Calculated properties

crystal; system; functional; remark; effective correlation energy U for defect charge q = 0 [eV]; effective correlation energy U for defect charge q = -1 [eV]
extra carbon atom in an interstitial position near the SiO₂/SiC(112̄0) boundary (4H polytype); 4.6 Å deep in a-SiO₂ from interface 2, coordination 1 O + 1 Si (q = +2), 1 O + 2 Si (q = -2); TASK; "one site in one model; includes a wider rearrangement of the stack; not converged with the cell's size; the same calculation in HSE06 missed its lab check"; 2.94; 0.20